| Formula | Space group | Functional | Lowest optical-branch frequency at the BZ center (negative for an imaginary mode) [cm-1] |
|---|---|---|---|
| TiPt3Au2 | Cmmm | GGA-PBEsol | 84.49 |